{"compound": "a-GaZnO (Ga:Zn = 1:1)", "system": "Ga atom (bonded to 4 O; 3.96 Å from the defect) at an O vacancy (charge 0; the missing O was bonded to 2 Ga and 1 Zn; nearest metals Ga at 1.5 Å, Ga at 1.7 Å, Zn at 2.5 Å, Ga at 3.5 Å and Ga at 3.8 Å)", "method": "LAK on r²SCAN geometries", "remark": "such values missed their lab check; a learned potential made the glass", "C_Q(⁷¹Ga) [MHz]": -16.8}
{"compound": "a-GaZnO (Ga:Zn = 5:1)", "system": "Ga atom (bonded to 4 O; 3.99 Å from the defect) at an O vacancy with one H 2.0 Å away (charge -1; as H on metal; the missing O was bonded to 3 Ga; the metals nearest to the vacant site are Ga at 1.2 Å, Ga at 1.5 Å, Ga at 2.9 Å, Ga at 3.3 Å and Ga at 3.5 Å)", "method": "LAK on r²SCAN geometries", "remark": "such values missed their lab check; a learned potential made the glass; metals trap two of the electrons; includes a lasting rearrangement of the glass", "C_Q(⁷¹Ga) [MHz]": 16.9}